DFT results

compound & symmetry & method & remark & dissociative adsorption energy of H$_{2}$O (adjacent fragments) with the functional used in this run [eV] \\
\hline
Ba$_{2}$HfO$_{4}$(001) & I4/mmm, no. 139 & r2SCAN & on (001), O next to Ba, H to O & -1.20 \\